DFT results

With vdW-DF3-opt2, we obtain for Rh2Cd5 in Pbam an average DOS within approximately ±0.4 eV of the Fermi level of 0.405 states/eV per atom.